First-principles data

PdPtB (Pmn2<sub>1</sub>, orthorhombic), 1/1 SL / PBEsol / S-wave velocity of the polycrystalline material 1.865 km s⁻¹ / θ<sub>D</sub>^el 269.5 K
VNi3 (Pmmn) / TM / average DOS within approximately ±0.4 eV of the Fermi level 0.872 states/eV per atom
WC<sub>2</sub> (R-3m, rhombohedral) / PBEsol / ΔE<sub>f</sub> 0.96 eV/atom
LuSe<sub>2</sub> (P4/nmm, tetragonal) / r2SCAN / a-axis lattice constant 4.017 Å / c-axis lattice parameter 8.160 Å / D<sub>calc</sub> 8.397 g/cm3 / mean nearest-neighbor separation 2.882 Å / average distance between Lu and its 9 nearest neighbours 2.967 Å [observed: a = 3.936, c = 8.147 Å (Cu2Sb type)]